Computed values

According to r2SCAN+rVV10, tetragonal CsAuI3 perovskite (space group I4/mmm) has a single-axis rms displacement u_rms (Cs, 0 K) of 0.059 Å, a single-axis rms displacement u_rms (Au, 0 K) of 0.039 Å and a single-axis rms displacement u_rms (I, 0 K) of 0.052 Å. According to HSE06+SOC, Pd₂As (space group No. 36) has an intrinsic σ/τ along the a axis at 300 K of 200 ×10¹⁸ per Ω m s, an intrinsic σ/τ along the a axis at 600 K of 210 ×10¹⁸ per Ω m s, an intrinsic σ/τ along the a axis at 900 K of 210 ×10¹⁸ per Ω m s, an undoped conductivity σ along lattice vector b divided by scattering time τ at 300 K of 210 ×10¹⁸ per Ω m s, an undoped conductivity σ along lattice vector b divided by scattering time τ at 600 K of 200 ×10¹⁸ per Ω m s and an undoped conductivity σ along lattice vector b divided by scattering time τ at 900 K of 200 ×10¹⁸ per Ω m s. According to r2SCAN+SOC, Sr₂Bi₂O₇ (space group No. 74) (remark: The undoped crystal's own electrons and holes change the coefficient by 10 μV/K or more up to 10¹⁸ per cm³ at 600 K and up to 10¹⁹ at 900 K, and the second set's often at heavier doping and lower temperature too. Those values, of which some even have their sign reversed, hang on the gap, and on giving electrons and holes the same relaxation time. r2SCAN usually makes a gap too narrow. HSE06 gives these bands a gap of 1.71 eV) has an undoped electrical conductivity over relaxation time at 600 K of 0.0034 ×10¹⁸ per Ω m s and an undoped electrical conductivity over relaxation time at 900 K of 0.086 ×10¹⁸ per Ω m s. At the r²SCAN level, CsMgH₃ (space group No. 166) shows a Cs-projected ⟨ωph⟩ of 65 cm⁻¹, a Mg-projected ⟨ωph⟩ of 238 cm⁻¹ and a H-projected ⟨ωph⟩ of 841 cm⁻¹. At the r2SCAN+SOC level, free holes in tetragonal sodium borohydride (space group No. 137) shows an absolute Seebeck coefficient S(T = 600 K) at doping level N = 1e+18 cm⁻³ of 783 uV/K, an absolute Seebeck coefficient S(T = 600 K) at doping level N = 1e+19 cm⁻³ of 585 uV/K, an absolute Seebeck coefficient S(T = 600 K) at doping level N = 1e+20 cm⁻³ of 388 uV/K and an absolute Seebeck coefficient S(T = 600 K) at doping level N = 1e+21 cm⁻³ of 206 uV/K. According to HSE06+SOC, HfSeS (space group No. 156) has an undoped electrical conductivity over relaxation time at 900 K of 0.0052 ×10¹⁸ per Ω m s. According to r²SCAN, AgTiTeO₆ (space group No. 15) (at 300 K) has a κph ∥ a of 8.6 W/m·K, a LTC along the b-axis of 7.4 W/m·K and a LTC along the c-axis of 3.6 W/m·K. According to r2SCAN+U, MgNiO₂ (space group No. 123) (at 300 K) has a κph ∥ a of 45 W/m·K, a LTC along the b-axis of 45 W/m·K and a LTC along the c-axis of 43 W/m·K. At the r2SCAN+rVV10 level, FrK₂Au₃Bi₂ (space group No. 166) shows a root-mean-square displacement of francium along the c axis at 298 K of 0.190 Å, a root-mean-square displacement of francium perpendicular to the c axis at 298 K of 0.148 Å, a root-mean-square displacement of potassium along the c axis at 298 K of 0.160 Å, a root-mean-square displacement of potassium perpendicular to the c axis at 298 K of 0.171 Å, a root-mean-square displacement of gold along the c axis at 298 K of 0.171 Å and a root-mean-square displacement of gold perpendicular to the c axis at 298 K of 0.201 Å. According to r²SCAN, ScSnTaO₆ (space group No. 102) has a pressure coefficient of the highest-frequency mode of 5.0 cm-1/GPa, a −d ln ω_max/d ln V of 1.27, a minimum mode Grüneisen parameter γ_min (ω ≥ 50 cm-1) of -6.2 and an incompressibility of 209 GPa. According to HSE, Ni₃B₇O₁₃Cl (space group No. 219) has an electronic part of the relative permittivity (εel) of 3.23, an index of refraction of 1.80, a linear birefringence of 0.000, a sub-bandgap reflectance of 0.081 and an electronic part of the polarisability (αel) of 21.9 Å³ per formula unit. According to r2SCAN+U, CoGaCrO₄ (space group No. 91) (at 600 K) has a cubic-to-harmonic force ratio in percent at classical thermal displacements of 21, a four-phonon share of heat-carrying phonon scattering in per cent of 6 and a 100 × κC/(κP + κC) of 6. According to r2SCAN+SOC, conduction electrons in InAlSeS₂ (space group No. 36) has a maximum PF/τ at 300 K of 5.1 ×10¹⁰ W/(m K² s), a maximum PF/τ at 600 K of 16 ×10¹⁰ W/(m K² s) and a maximum PF/τ at 900 K of 27 ×10¹⁰ W/(m K² s). At the r²SCAN level, Ta₄N₅ (space group No. 87) shows a superconducting critical temperature Tc at μ* = 0.10 of 13 K and a superconducting critical temperature Tc at μ* = 0.16 of 9.9 K. At the r²SCAN level, BaSrLaBiO₆ (space group No. 2) shows a frequency of the strongest IR mode of 510 cm⁻¹, an IIR of the strongest band of 981 km/mol, a total intensity of the IR-active modes of 8257 km/mol and a highest polar longitudinal optical phonon frequency of 617 cm⁻¹. At the r2SCAN+U level, Lu₂Co(SO₄)₂(TeO₃)₂ (space group No. 2) (at 600 K) shows a median heat-carrier MFP of 13 nm, a κ-weighted median phonon speed of 2.2 km/s and a median lifetime of heat-carrying phonons of 5.0 ps.